Simulation summary

CsNaSe (cesium sodium selenide) (space group F-43m); DFT-r2SCAN; frequency of the highest optical mode at Γ in the computed cell 119.3 cm⁻¹
3C-CSi (space group F-43m); GFN1-xTB (tight binding); frequency of the highest optical mode at Γ in the computed cell 712.9 cm⁻¹; ΔE_mix vs. Fd-3m Si and Fd-3m C 27.36 meV atom⁻¹
AlF3 (aluminum fluoride), freestanding sheet; DFT-PBE; frequency of the highest optical mode at Γ in the computed cell 721.5 cm⁻¹
ordered Si0.625Ge0.375 (space group P-43m); DFT-r2SCAN; frequency of the highest optical mode at Γ in the computed cell 473.8 cm⁻¹; ΔE_mix vs. Fd-3m Ge and Fd-3m Si 10.45 meV atom⁻¹
Ca3ZnF8 (calcium zinc fluoride) (space group Pm-3m); SevenNet-0 (machine-learned potential); frequency of the highest optical mode at Γ in the computed cell 394.3 cm⁻¹
ZrSe2 (space group P21/c); DFT-r2SCAN; frequency of the highest optical mode at Γ in the computed cell 246.6 cm⁻¹
NaLiSe (sodium lithium selenide) (space group F-43m); DFT-PBE; frequency of the highest optical mode at Γ in the computed cell 323.5 cm⁻¹; Li2Se–Na2Se mixing energy (Fm-3m endmembers as reference) 62.41 meV atom⁻¹
rock-salt TiN (space group Fm-3m); PET-OMat-S (machine-learned potential); frequency of the highest optical mode at Γ in the computed cell 529.9 cm⁻¹